{"formula": "TbInZrS5", "sg": "C2/m", "xc": "r2SCAN+rVV10", "volume [Å³ per atom]": 22}
{"formula": "La3CuO5", "sg": "P-1", "xc": "r2SCAN", "volume [Å³ per atom]": 17}